First-principles data

HSE06 on r2SCAN geometries run on InGaZnO4 (amorphous, low density, 5.53 g/cm³), In atom (neighbours O at 2.13, 2.13, 2.17, 2.19, 2.24 and 2.25 Å; nearest metal Ga at 3.10 Å; 5.23 Å from the defect) at an O vacancy (charge +1; the missing O was bonded to 1 In, 1 Ga and 1 Zn; nearest metals In at 2.3 Å, Zn at 2.3 Å, Ga at 2.6 Å, Zn at 3.2 Å and Zn at 3.4 Å) (remark: a learned potential made the glass; it may ionize in a larger cell) finished: integrated s spin density within the atom's PAW sphere = 0.003 electrons, p-electron spin moment of the atom within its PAW sphere = 0.000 electrons, local d spin magnetization in the PAW sphere = 0.000 electrons